Simulation summary

At the r²SCAN+U level, CrRuCl6 (#13) shows a crystallographic density Dx of 3.19 g cm⁻³ and an energy relative to competing phases of -2 meV atom⁻¹.
At the r²SCAN+rVV10 level, MgZn2P2 (#122) shows a crystallographic density Dx of 3.87 g cm⁻³, an energy relative to competing phases of 68 meV atom⁻¹ and a crystal binding energy relative to isolated atoms of 2.87 eV/atom.
At the DFT (r2SCAN) level, Y2RuGa3 (#166) shows a crystallographic density Dx of 7.29 g cm⁻³, an energy relative to competing phases of 67 meV atom⁻¹, a crystal binding energy relative to isolated atoms of 4.49 eV/atom and a total density of states (TDOS) at EF of 0.60 per eV per atom.
According to r²SCAN+U, Ba2FeZrO6 (Fm-3m) has a site magnetic moment (max.) of 3.64 Bohr magnetons, a saturation magnetisation μ_0M_s of 0.00 T, an absolute value of the spin polarization at EF of 0.0 % and an energy of the lowest non-ferromagnetic order relative to the ferromagnetic state of -8 meV per magnetic atom.